First-principles data

At the r2SCAN+rVV10 level, MgAl2Se2S2 in R-3m shows a cell volume per atom of 22.4 Å³ per atom.
According to the Boltzmann equation for a metal (r2SCAN, scaled by Ziman's formula, with PBEsol's spin-orbit correction), ZnPt3Sr2Si4 in P-4m2 has an electron-phonon resistivity at 77 K in the Ziman approximation of 5.01 micro-ohm cm.
According to r2SCAN, BaMg5O6 in C2/m has a magnetization M of 0.00 Bohr magnetons per atom.
At the phonons at Γ and the response to a field (r2SCAN) level, BeZnTe2 in P-4m2 shows a total (electronic + ionic) dielectric constant passed to AMSET of 9.4 and an effective polar optical phonon energy of 32 meV.